First-principles data

barium yttrium niobate (space group Fm-3m)
functional: hybrid DFT (HSE06)
ΔE_f: -3.21 eV/atom

MnP-type rhodium monoarsenide
functional: r2SCAN, from the optical spectrum
free-carrier plasma frequency ω_p: 3.18 eV

Tl3SbTe3 (space group P1)
functional: r2SCAN+rVV10
magnetization M: 0.00 μ_B/atom

lithium magnesium fluoride (Li2MgF4) (space group Pbam)
functional: r2SCAN, of the electrons alone, at long wavelengths
index of refraction: 1.389
optical birefringence: 0.011

lithium strontium bromide (LiSrBr3) (space group Cmcm)
functional: DFT (r2SCAN)
high-frequency dielectric constant: 3.37

rubidium silver cadmium arsenide (RbAgCd4As2) (space group R-3m)
functional: DFT (PBE)
magnetization M: 0.00 μ_B/atom

HfSiS (space group P4/nmm)
functional: DFT (PBEsol)
magnetization M: 0.00 μ_B/atom

bismuth gallium selenide (BiGa2Se4) (space group P4/nnc)
functional: r2SCAN+rVV10
mean atomic volume: 26.9 A^3/atom